tetragonal MoAlP (I4mm, #107) was studied in r2SCAN, where its average volume per atom equals 13.8 Å^3/atom.